crystal, system, method, remark, result
bare Mo(110) surface, "inhibitor layer of benzaldehyde (bound by benzaldehyde → C7H5O* + ½ H2), supercell area of 1.54 nm²", r²SCAN+rVV10, this method missed its lab check on layers' densities and losses, "saturation packing density, limited by available sites or by a loss of over 2.0 eV in energy gain relative to the first molecule 2.0 molecules per nm²"
a-HfO2 slab with 6.7 surface OH per nm², "inhibitor layer of HCOOH (bound by HCOOH + OH* → CHO2* + H2O), supercell area of 1.19 nm²", optB88-vdW//r²SCAN+rVV10, r2SCAN+rVV10 missed its lab check on layers' densities and losses; one patch of a glass that a learned potential made, "saturation packing density, limited by available sites or by a loss of over 1.0 eV in energy gain relative to the first molecule 6.7 molecules per nm²"
"methylated amorphous SiO2 (a model of SiOCH), with 2.8 Si-CH3 and 1.4 OH per nm²", "inhibitor layer of (dimethylamino)dimethyl(3,3,3-trifluoropropyl)silane (bound by SiMe2(C2H4CF3)(NMe2) + H* → SiC5H10F3* + C2H7N), 1.45 nm² cell", optB88-vdW//r²SCAN+rVV10, r2SCAN+rVV10 missed its lab check on layers' densities and losses; another form might fill its gaps; one patch of a glass that a learned potential made; the slab may have a lower form, "saturation packing density, limited by available sites or by a loss of over 0.5 eV in energy gain relative to the first molecule 0.7 molecules per nm²"
bare Cu(111) surface, "inhibitor layer of N,N-dimethylaniline (bound by PhNMe2 → C8H10N* + ½ H2), supercell area of 1.48 nm²", r²SCAN+rVV10, this method missed its lab check on layers' densities and losses; the full layer is unfavourable at 200 °C and 100 Pa; this layer may not form, "saturation packing density, limited by available sites or by a loss of over 0.5 eV in energy gain relative to the first molecule 2.0 molecules per nm²"
clean (100) surface of TiN, "inhibitor layer of methanethiol (bound by MeSH → CH3S* + ½ H2), supercell area of 1.78 nm²", RPBE//r²SCAN+rVV10, r2SCAN+rVV10 missed its lab check on layers' densities and losses; its electronic state is in doubt, "saturation packing density, limited by available sites or by a loss of over 0.9 eV in energy gain relative to the first molecule 5.6 molecules per nm²"
a-Al2O3 slab with 7.2 surface OH per nm², "inhibitor layer of butyltrihydroxysilane (bound by Si(nBu)(OH)3 + OH* → SiC4H11O3* + H2O), supercell area of 1.11 nm²", HSE06-D3(BJ)//r²SCAN+rVV10, r2SCAN+rVV10 missed its lab check on layers' densities and losses; one patch of a glass that a learned potential made; sensitive to the site; the slab has a lower form, "saturation packing density, limited by available sites or by a loss of over 1.2 eV in energy gain relative to the first molecule 3.6 molecules per nm²"
H/Si(100)-(2×1) at one H per dimer atom, "inhibitor layer of acetylacetone (enol) (bound by Hacac + H* → C5H7O2* + H2), supercell area of 1.18 nm²", optB88-vdW//r²SCAN+rVV10, r2SCAN+rVV10 missed its lab check on layers' densities and losses; this layer may not form, "saturation packing density, limited by available sites or by a loss of over 0.5 eV in energy gain relative to the first molecule 3.4 molecules per nm²"
bare W(110) surface, "inhibitor layer of ethanol (bound by EtOH → C2H5O* + ½ H2), supercell area of 1.48 nm²", RPBE//r²SCAN+rVV10, r2SCAN+rVV10 missed its lab check on layers' densities and losses, "saturation packing density, limited by available sites or by a loss of over 1.2 eV in energy gain relative to the first molecule 6.1 molecules per nm²"
bare Ru(0001) surface, "inhibitor layer of 1,2-ethanedithiol (bound by ethanedithiol → C2H5S2* + ½ H2), supercell area of 1.57 nm²", optB88-vdW//r²SCAN+rVV10, r2SCAN+rVV10 missed its lab check on layers' densities and losses, "saturation packing density, limited by available sites or by a loss of over 2.0 eV in energy gain relative to the first molecule 3.8 molecules per nm²"
"hydroxylated m-ZrO2(-111), bridging OH coverage 4.5 nm⁻²", "inhibitor layer of butylphosphonic acid (bound by BuPO3H2 + OH* → PC4H10O3* + H2O), supercell area of 1.33 nm²", ωB97M-V//r²SCAN+rVV10, r2SCAN+rVV10 missed its lab check on layers' densities and losses, "saturation packing density, limited by available sites or by a loss of over 1.0 eV in energy gain relative to the first molecule 4.5 molecules per nm²"
clean (110) surface of RuO2, "inhibitor layer of aniline (bound by aniline → C6H6N* + H*), supercell area of 1.18 nm²", RPBE//r²SCAN+rVV10, r2SCAN+rVV10 missed its lab check on layers' densities and losses; another form of the layer is likelier; its electronic state is in doubt, "saturation packing density, limited by available sites or by a loss of over 0.6 eV in energy gain relative to the first molecule 1.7 molecules per nm²"
H-covered Si0.5Ge0.5(100)-(2×1) in which both atoms of every dimer carry one H each, "inhibitor layer of (dimethylamino)trimethylsilane (bound by SiMe3(NMe2) + H* → SiC3H9* + C2H7N), supercell area of 1.22 nm²", optB88-vdW//r²SCAN+rVV10, r2SCAN+rVV10 missed its lab check on layers' densities and losses; this layer may not form, "saturation packing density, limited by available sites or by a loss of over 0.5 eV in energy gain relative to the first molecule 2.4 molecules per nm²"